{"formula": "ordered In0.5Al0.5Sb", "sg": "P-4m2", "case": "(001) plane strained biaxially by -0.75%", "xc": "PET-OMAD-S (machine-learned potential)", "elastic strain energy [meV per atom]": 0.699, "average in-plane stress (tensile positive) [GPa]": -0.465}
{"formula": "ordered Sc0.5Al0.5N", "sg": "P3m1", "xc": "DFT (PBEsol)", "Voigt–Reuss–Hill shear modulus [GPa]": 62.43, "Hill Young's modulus E_H [GPa]": 166.0, "elastic tensor component C11 [GPa]": 271.6, "elastic tensor component C12 [GPa]": 126.5, "elastic tensor component C13 [GPa]": 133.0}
{"formula": "zinc-blende GaAs", "sg": "F-43m", "measured": "band gap = 1.42 eV (sphalerite, 298 K)", "xc": "DFT (PBEsol)", "theoretical electronic band gap [eV]": 0.42}
{"formula": "O2 Rh1", "sg": "P42/mnm", "xc": "r2SCAN meta-GGA", "bulk resistivity × MFP, c direction [10⁻¹⁶ Ω m²]": 12.07}